Calculated properties

With r2SCAN + Boltzmann transport, we obtain for CsCl-type RuAl(110) with one surface Al vacancy per cell (101 Å² surface cell) (remark: this method missed its lab check on pure metals) a diffuseness 1 - p of electron scattering (share of drift momentum lost, 0 if specular) of 0.758, an added resistivity times thickness per surface of a thick film (averaged over current directions) of 8.26 μΩ cm nm, an added resistivity times thickness per surface of a thick film (current along [001]) of 4.10 μΩ cm nm, an added resistivity times thickness per surface of a thick film (current along [1-10]) of 12.42 μΩ cm nm, a diffuse-scattering cross-section per defect of 34.9 Å² and a rise in resistivity times thickness over the clean surface's, scaled to one defect per nm² of 3.80 μΩ cm nm.
Calculations on an ordered monolayer of the phosphonic acid C12H11O3P (R-PO(OH)2 → RPO3H* + ½ H2, R = biphenyl-4-yl) on (100) face of bare copper with BEEF-vdW on rev-vdW-DF2 geometries (remark: this kind of calculation missed its lab check; at one density or more, a proton has passed between the heads, so the equation gives their average form) yield a packing density with the lowest energy per molecule (out of 3.94, 4.51 and 5.26) of 3.94 molecules/nm².
Calculations on an isolated pair of neutral Ti and Cs atoms (lowest electronic state found, positive if the Cs end is positive) with scalar-relativistic r2SCAN yield a dipole moment (0.7 Å apart) of -3.51 D, a dipole moment (0.8 Å apart) of -1.27 D, a dipole moment (0.9 Å apart) of 0.55 D, a dipole moment (1 Å apart) of 1.54 D, a dipole moment (1.1 Å apart) of 1.33 D and a dipole moment (1.2 Å apart) of 0.47 D.
With r2SCAN+rVV10, we obtain for the reaction [C5H7O2]* + HfCl4 → Cl* + [C5H7O2]HfCl3* at a full inhibitor layer of acetylacetone (enol) (bound by Hacac + OH* → C5H7O2* + H2O; 3.3 per nm²) on amorphous HfO2 surface with an OH density of 6.7 nm⁻² (1.19 nm² cell) (remark: not checked against measurements; one patch of a glass that a learned potential made; the top may be a constrained point on the way into the layer) a transition-state energy (relative to the separated reactants) of -0.52 eV.
With PBEsol ΔSCF on r2SCAN+rVV10 geometries, we obtain for a C atom (bonded to 2 H, C and Zn; one of 2 alike) of intact adsorbed ZnEt2 on bare Al(111) (coverage 0.91 per nm²) (remark: its lab check passed, but had no case like this; at best metastable, as a reacted form is lower) a core-level C 1s binding energy (from the Fermi level, calibrated to one measured line) of 283.34 eV.
Calculations on wurtzite-structure ZnO with 50% of its cation sites occupied by Mg ((0001) film at +1% biaxial strain, one quasi-random Zn24Mg24O48 cell, uniform polarization reversal through the layered hexagonal structure) with r2SCAN (remark: the same calculation in r2SCAN+rVV10 missed its lab check; real films switch at far lower fields) yield an intrinsic coercive field from the path's steepest slope (forward) of 16.7 MV/cm and an intrinsic coercive field from the path's steepest slope (backward) of 17.0 MV/cm.
Calculations on an adatom of S on free-standing monolayer TiS3 with HSE06 (remark: such sites, shapes and spins missed their lab check) yield a net spin moment (charge +1) of 1 μB and a net spin moment (charge 0) of 0.0 μB.
With r2SCAN on r2SCAN+rVV10 geometries, we obtain for a surface O atom (bonded to H and Si, and to Ge of the adsorbate; donating an H bond to O; 0.3 Å below the adsorbate-free surface's top heavy atom) beside intact adsorbed GeH2 on hydroxylated α-cristobalite SiO2(101) (single silanols, 4.9 OH/nm²) (coverage 0.61 per nm²) (remark: at best metastable, as a reacted form is lower) a Bader charge of O (ground state) of -1.46 e and a Bader charge of O (with the core hole, counting its charge) of -0.90 e.